Computed values

1. water-solvated [SiF3(OH)(H2O)] complex, TBPY-5 geometry, singlet spin state: ωB97M-V/SMD//B3LYP-D4 with no outer waters lowest Wiberg bond order from Si to F 0.58, highest Wiberg bond order from Si to F 0.62, Wiberg bond order from Si to hydroxide 0.78, Wiberg bond order from Si to water 0.30